| formula | symmetry | system | theory | remark | result |
|---|---|---|---|---|---|
| GeS₂ | Fdd2 | Mg_Ge center (site 1 of 2), 1 in 12 | DD-RSH-CAM | - | computed highest occupied to lowest unoccupied eigenvalue gap 2.149 eV; net spin magnetic moment per cell 2 μB; highest spin moment of any atom 0.362 μB |
| MoNi₅ | F4̄3m | - | DFT-LDA | - | D(E) averaged from about 0.4 eV below to about 0.4 eV above EF 0.985 states/eV per atom |
| InAt₃ | C2/m | - | HSE06+D3 | - | cell length a 7.505 Å; lattice parameter b 13.01 Å; lattice parameter c 7.615 Å; crystallographic density Dx 7.002 g cm⁻³; mean distance to the closest neighbouring atom 3.014 Å; conventional-cell β 108.2 degrees |
| BaPt₂Zn₂ | I4/mmm | neutral v_Ba center, 25-atom cell | DFT (PBEsol) | - | D(E) averaged from about 0.4 eV below to about 0.4 eV above EF 0.361 states/eV per atom |
| Ba2GaAsP | Pmmn | (100) surface, 8.6 Å film | HSE06 hybrid DFT | - | VBM depth below vacuum 4.05 eV |
| PdAsS | P213 | (001) surface, 5.9 Å film | WC | doubtful: it includes the strain energy of another functional's geometry | E_surf 0.71 J m-2 |
| Nb₅V | C2/m | Mo_Nb center (site 3 of 3), 1 in 20 | HISS | doubtful: it relaxed to a cell whose proportions differ from the given one's by over 8% | D(E) averaged from about 0.4 eV below to about 0.4 eV above EF 0.968 states/eV per atom |
| (110)-oriented GeSi₂ surface | I4₁/amd | 8.3 Å film, hydrogen-capped | WC | - | VBM depth below vacuum 5.00 eV |
| (112̄0)-oriented Pt₂PdNi₃ surface | P3m1 | 6.7 Å film | WC | - | net magnetic moment μ 0.55 μB per atom |
| (112̄0)-oriented HfTiPd₄Al₂ surface | P6̄m2 | 10.6 Å film | DFT (PBEsol) | - | D(E) averaged from about 0.2 eV below to about 0.2 eV above EF 0.764 states/eV per atom |
| Pb₂HgS₂I₂ | C2/m | - | TM | - | electron effective mass 0.40 mₑ |
| Sr₂AgGeSi₂ | Fmmm | neutral Oᵢ center, 24-atom cell | r2SCAN meta-GGA | - | displacement d_max of the most displaced host atom 0.279 Å |